monoclinic Ni3FeP2 (001) (C2/c, #15), t_film = 10.3 Å
functional: PBEsol
work function: 4.80 eV

Mg2TiAu3 (P4/mmm), (101) surface, 12.1 Å film
functional: HSE06
work function: 3.91 eV

Ta3Mo2 (I4/mmm), (110) surface, 4.5 Å film
functional: r2SCAN
work function: 4.60 eV

orthorhombic Ni2MgCa2 (100) (Immm, #71), t_film = 6.2 Å
functional: r2SCAN+rVV10
work function: 3.35 eV

orthorhombic SnAl2Sr3Ge (100) (Imm2, #44), t_film = 8.7 Å
functional: PBEsol
work function: 3.35 eV

monoclinic Au3O4 (010) (P21/c, #14), t_film = 13.6 Å
functional: r2SCAN
work function: 6.65 eV

hexagonal ordered YTe0.5S0.5 (11-20) (P63/mmc, #194), t_film = 8.0 Å
functional: PBEsol
work function: 3.09 eV

Pt2Fe, film with its surfaces parallel to the (10-10) planes, with a thickness of about 15 Å
functional: HSE06
work function: 4.54 eV